First-principles data

Er4Rh7Ge6 [Im-3m]; r2SCAN; bare Drude plasma energy: 2.85 eV; lowest plasmon energy: 17.08 eV; absorptance averaged over the solar spectrum in the opaque limit: 48 %; T_lum (film thickness 10 nm): 19 %; avg. Im ε_inter for λ from 800 to 2500 nm: 24
tetragonal HfZrPt2Cu2In2 [P-4m2]; r2SCAN; bare Drude plasma energy: 3.32 eV; smallest eigenvalue of the unscreened plasma frequency tensor: 3.26 eV; lowest plasmon energy: 13.36 eV; absorptance averaged over the solar spectrum in the opaque limit: 49 %; T_lum (film thickness 10 nm): 31 %; width of the energy range where the principal components of Re ε differ in sign: 0.00 eV